Computed values

Formula & Space group & System & Theory & Remark & Result \\
\hline
SrSc2S4 & Pnma & Sm on Sr's site, in the growth that favours it most & r2SCAN with HSE06 band edges & - & formation energy with Fermi level at valence band top (charge +1) -1.92 eV; formation energy with Fermi level at valence band top (charge 0) 0.38 eV \\
CaMg3SiN4 & I41/a, no. 88 & P_{Si}, in the growth that favours it most & r2SCAN with HSE06 band edges & - & formation energy with Fermi level at valence band top (charge +1) -2.10 eV; formation energy with Fermi level at valence band top (charge 0) 1.40 eV; formation energy with Fermi level at valence band top (charge -1) 5.19 eV \\
orthorhombic As2O5 & - & O_{i}, in equilibrium with the phases into which the crystal would decompose & r2SCAN with HSE06 band edges & further charges may be stable & formation energy with Fermi level at valence band top (charge 0) 3.30 eV; formation energy with Fermi level at valence band top (charge -1) 6.30 eV; formation energy with Fermi level at valence band top (charge -2) 10.22 eV \\
α-PbO2-type SnO2 & Pbcn, no. 60 & H_{i}, in the growth that favours it most & r2SCAN with HSE06 band edges & - & formation energy with Fermi level at valence band top (charge +1) -2.47 eV; formation energy with Fermi level at valence band top (charge 0) 0.64 eV \\
CsTmS2 & R-3m, no. 166 & Pr_{Tm}, in the growth that favours it most & r2SCAN+rVV10 with HSE06 band edges & - & formation energy with Fermi level at valence band top (charge 0) 0.15 eV \\
Sc4C3 & I-43d, no. 220 & Al_{Sc}, in the growth that favours it most & r2SCAN with HSE06 band edges & - & formation energy with Fermi level at valence band top (charge 0) 1.02 eV; formation energy with Fermi level at valence band top (charge -2) 3.13 eV \\
Na3DyCl6 & P21/c & Mg on Na's site, site 2a at 0 0 0, in the growth that favours it most & r2SCAN+rVV10 with HSE06 band edges & further charges may be stable & formation energy with Fermi level at valence band top (charge +1) -4.36 eV; formation energy with Fermi level at valence band top (charge 0) 1.00 eV; formation energy with Fermi level at valence band top (charge -1) 8.00 eV \\
Cu3In2GaSe6 & C2, no. 5 & F_{Se}, site 4c at 0.23 0.38 0.49, in the growth that favours it most & r2SCAN with HSE06 band edges & further charges may be stable & formation energy with Fermi level at valence band top (charge +1) 0.73 eV; formation energy with Fermi level at valence band top (charge -1) 2.48 eV \\